Simulation summary

Task: estimate the SCAN result for PdAuSn8 [C222].
Answer: theoretical bandgap energy 0.00 eV

Q: What does HSE06@PBE give for a sheet of WS2 (parallel-stacked bilayer, S on top of S)?
A: The CBM depth below vacuum is 3.52 eV.

Q: What does r²SCAN give for W2SSe3 [P-3m1]?
A: The theoretical bandgap energy is 0.77 eV.

Task: estimate the LDA result for a sheet of InGaSe2 (two stacked monolayers, same orientation, selenium over hollow sites) (remark: doubtful).
Answer: CBM depth below vacuum 4.84 eV

Task: estimate the r2SCAN+D3(BJ) result for ZrCl4 [P2/c] (remark: doubtful).
Answer: hole conductivity effective mass (directional harmonic mean) 1.812 m₀

Task: estimate the PBE+D3(BJ) result for a sheet of InSe (two monolayers stacked with a 180° twist, selenium above indium).
Answer: CBM depth below vacuum 4.55 eV

Task: estimate the PBE result for Cd2Hg2S2TeSe [Pm] (SL with (m, n) = (2, 2)).
Answer: theoretical bandgap energy 0.00 eV

Q: What does PBE give for TaMoAs2 [P21/m]?
A: The density of states within about 0.4 eV of the Fermi energy is 0.557 states/eV per atom.

Q: What does PBE+D3(BJ) give for a sheet of HfSTe (bilayer, 0° twist, Te atop S) (remark: doubtful)?
A: The work function Φ is 4.77 eV.

Q: What does PBE give for NiWNb2Mo4 [P4/nmm] (SL with (m, n) = (2, 2))?
A: The density of states within about 0.4 eV of the Fermi energy is 1.024 states/eV per atom, the isotropic shear modulus μ (Hill approximation) is 84.79 GPa and the VRH Young's modulus is 226.2 GPa.

Q: What does PET-OMAD-S (machine-learned potential) give for Nb2PSbS2 [Cm]?
A: The B0 is 85 GPa.

Q: What does PBEsol give for SnGe3Te2Se2 [Cm] (SL with (m, n) = (4, 4))?
A: The average nearest-neighbor distance around Te (CN = 6) is 2.995 Å and the average nearest-neighbor distance around Se (CN = 6) is 2.881 Å.

Q: What does PBEsol give for In2GaAlAs2P2 [Pm] (SL with (m, n) = (4, 4))?
A: The average nearest-neighbor distance around P (CN = 4) is 2.469 Å and the average nearest-neighbor distance around As (CN = 4) is 2.531 Å.

Task: estimate the LDA result for Hf2S2TeSe [P3m1] (SL with (m, n) = (1, 1)).
Answer: density of states within about 0.4 eV of the Fermi energy 0.172 states/eV per atom

Task: estimate the PBE+D3(BJ) result for a sheet of Bi2SeTe2 (two layers, turned 180°, Te over Te).
Answer: theoretical bandgap energy 0.69 eV

Q: What does PBE+D3(BJ) give for a sheet of SbGaSe2S?
A: The lattice constant a is 3.822 Å, the average nearest-neighbour interatomic distance is 2.625 Å and the z_max − z_min of the atomic positions is 6.330 Å.

Q: What does LAK give for FeMnPdNi [Pmmm] (remark: doubtful: it includes the strain energy of another functional's geometry)?
A: The ΔEf is -0.07 eV per atom.

Task: estimate the PBEsol result for Al2PAs [P-4m2].
Answer: lattice constant a 3.943 Å, unit cell dimension c 5.572 Å, density ρ 3.065 g/cm^3, average nearest-neighbour interatomic distance 2.400 Å and average nearest-neighbor distance around Al (CN = 4) 2.414 Å

Task: estimate the PBEsol+D3(BJ) result for a sheet of Sb2SeTe2 (two monolayers stacked with a 180° twist, tellurium above antimony) (remark: doubtful).
Answer: CBM depth below vacuum 4.76 eV

Task: estimate the PET-OMAD-S (machine-learned potential) result for In3AlPNSb2 [Pmm2] (2 + 2 superlattice).
Answer: ΔEf 0.02 eV per atom

Task: estimate the HSE06 result for a sheet of NiClBr (remark: doubtful).
Answer: ionization potential 7.22 eV

Q: What does BLYP give for CuGaSeS [I2_12_12_1] (SL with (m, n) = (3, 3))?
A: The hole conductivity effective mass (directional harmonic mean) is 0.187 m₀.

Q: What does PBEsol give for PbSi2Ge3 [Imm2]?
A: The density ρ is 5.507 g/cm^3, the average nearest-neighbour interatomic distance is 2.448 Å, the lattice constant a is 4.069 Å, the lattice parameter b is 12.25 Å, the unit cell dimension c is 5.825 Å and the average nearest-neighbor distance around Pb (CN = 4) is 2.689 Å.

As measured, CuScO2 (phase not stated) has an optical gap of 3.3 eV.
Q: What does GW (G0W0@PBE) give for hexagonal delafossite CuScO2?
A: The theoretical bandgap energy is 3.49 eV.